Simulation summary

Ga₂Cu₉Sc (R3̄m, #166), substitutional Si on the Ga site, 1-in-8 replacement by PBEsol => ΔE_sub 0.4 eV
AlCo₅NbTi (P4/mmm, #123), substitutional Zr on the Ti site, 1-in-4 replacement by r²SCAN => ΔE_sub 1.0 eV
YCu2O4 (I41/a), Lu substituting for Y, 1 in 4 by r²SCAN => ΔE_sub 0.2 eV
YScAl2N4 (P2/m), Sn substituting for Sc, 1 in 4 by LDA (remark: doubtful: it includes the strain energy of another functional's geometry) => ΔE_sub 5.7 eV
NbIr (P4/mmm), Ni substituting for Ir, 1 in 16 by r2SCAN+rVV10 => ΔE_sub 0.9 eV
CoCaSi (P4/nmm, #129), substitutional Mn on the Co site, 1-in-8 replacement by PBEsol => ΔE_sub 0.6 eV
CoMn₃ (Pm3̄m, #221), substitutional Ru on the Co site, 1-in-8 replacement by MS0 (remark: doubtful: it includes the strain energy of another functional's geometry) => ΔE_sub 0.5 eV
rhombohedral perovskite AlBiO₃, substitutional Se on the Bi site, 1-in-8 replacement by HSE06 (remark: doubtful: it includes the strain energy of another functional's geometry) => ΔE_sub 4.3 eV
GaCr₆As (Pm3̄, #200), substitutional Hg on the Ga site, 1-in-4 replacement by TM => ΔE_sub 2.9 eV
Au₃BaGe (C2/m, #12), substitutional Ag on the Au site (4-fold site), 1-in-18 replacement by SevenNet-l3i5 (machine-learned potential) => ΔE_sub 0.4 eV
InGaN2 (Pm), Zn substituting for In (site 2 of 3), 1 in 6 by r2SCAN+SOC (remark: doubtful: it includes the strain energy of another functional's geometry) => ΔE_sub 1.2 eV
Nb2GaC MAX phase (P63/mmc), Mg substituting for Nb, 1 in 16 by MACE-MPA-0 (machine-learned potential) => ΔE_sub 1.5 eV
MgK₂Cl₂I₂ (I4/mmm, #139), substitutional Te on the Cl site, 1-in-10 replacement by SevenNet-l3i5 (machine-learned potential) => ΔE_sub 2.9 eV
Ir₃Fe (P4/mmm, #123), substitutional Pd on the Fe site, 1-in-8 replacement by OFR2 (remark: doubtful: it includes the strain energy of another functional's geometry) => ΔE_sub 0.8 eV
PtTe₂ (P3̄m1, #164), substitutional Ge on the Te site, 1-in-18 replacement by r2SCAN+D3(BJ)-ATM => ΔE_sub 0.4 eV
Nb₂PdS₆ (C2/m, #12), substitutional Cl on the S site (site 1 of 3), 1-in-18 replacement by HSE06+D3(BJ) => ΔE_sub -0.1 eV
ZnCo₂Y₂ (P4/mbm, #127), substitutional Al on the Zn site, 1-in-6 replacement by HSE06 (remark: doubtful: it relaxed to a cell whose proportions differ from the given one's by over 8%) => ΔE_sub -11.1 eV
double perovskite TaAlSr₂O₆ (Fm3̄m, #225), substitutional In on the Sr site, 1-in-8 replacement by r²SCAN => ΔE_sub 6.1 eV
GaZnAu₆Ba₂ (R3̄m, #166), substitutional Cd on the Ga site, 1-in-4 replacement by r²SCAN => ΔE_sub 0.9 eV
hexagonal Ga₂S₃, substitutional Sb on the Ga site (site 1 of 2), 1-in-12 replacement by LDA (remark: doubtful: it includes the strain energy of another functional's geometry) => ΔE_sub 2.1 eV
ordered ScSe₀.₂₅S₀.₇₅ (Cmmm, #65), substitutional Br on the S site (site 1 of 2), 1-in-12 replacement by r2SCAN+SOC (remark: doubtful: it includes the strain energy of another functional's geometry) => ΔE_sub 3.0 eV
KInH (R-3m), Sr substituting for K, 1 in 8 by GAM (remark: doubtful) => ΔE_sub 0.3 eV
La5Si2Sb (Fmmm), Ga substituting for Si, 1 in 8 by LDA (remark: doubtful: it includes the strain energy of another functional's geometry) => ΔE_sub 0.3 eV
Sc2TaNbO8 (C2), N substituting for O (site 4 of 4), 1 in 32 by r2SCAN+D3(BJ)-ATM (remark: doubtful: it includes the strain energy of another functional's geometry) => ΔE_sub 5.4 eV
Ga₉Ir₂Y₃ (C2/m, #12), substitutional Si on the Ga site (8-fold site), 1-in-18 replacement by HSE06 => ΔE_sub 0.4 eV
Al₃Ga₂N₂P₃ (P1, #1), substitutional Si on the Al site (site 2 of 3), 1-in-9 replacement by r2SCAN+D3(BJ) (remark: doubtful: it includes the strain energy of another functional's geometry) => ΔE_sub 1.4 eV
In₆AsSb₅ (P1̄, #2), substitutional S on the Sb site (site 3 of 3), 1-in-10 replacement by r2SCAN+SOC (remark: doubtful: it includes the strain energy of another functional's geometry) => ΔE_sub -1.1 eV
A15 AlNb₃ (Pm3̄n, #223), substitutional Rh on the Al site, 1-in-8 replacement by HSE06 => ΔE_sub -0.9 eV
SnPSe₃ (P2₁/c, #14), substitutional Bi on the Se site (site 2 of 3), 1-in-24 replacement by HSE06 => ΔE_sub 1.5 eV
Li4CuNBr2 (Immm), S substituting for Br, 1 in 10 by HSE06 (remark: doubtful: it includes the strain energy of another functional's geometry) => ΔE_sub 1.2 eV
AlRbPH (P6₃mc, #186), substitutional Sn on the P site, 1-in-18 replacement by MACE-MPA-0 (machine-learned potential) => ΔE_sub 2.0 eV
Mo₂MgSi₂ (P4/mbm, #127), substitutional Ta on the Mo site, 1-in-12 replacement by LDA (remark: doubtful: it includes the strain energy of another functional's geometry) => ΔE_sub 0.0 eV